Simulation summary

An O atom (neighbours In at 2.12 Å (which has 5 O), In at 2.15 Å (6 O), In at 2.39 Å (6 O), In at 2.40 Å (6 O)) in amorphous In-Zn oxide (In:Zn = 2:1) (defect-free, quenched sample 2) was studied in HSE06 ΔSCF on r²SCAN geometries (remark: not checked against measurements; a learned potential made the glass), where its core-level O 1s binding-energy shift (relative to its element's mean in the defect-free film) equals 0.38 eV.

the reactant complex of the gas-phase reaction Si(CH3)3(N(CH3)2) + Si(OH)(NH2)3 → Si(CH3)3(OSi(NH2)3) + HN(CH3)2 (singlet; second reactant: a molecular model of a silanol on nitride; surface modeled: silicon nitride) was studied in PBE0-D3(BJ)//ωB97X-D3(BJ) (remark: not checked against measurements), where its enthalpy at 298 K relative to the separated reactants equals -40.2 kJ/mol.